First-principles data

Within WC, CuAu₂Ta (P4mm) is found to have a calculated band gap of 0.00 eV.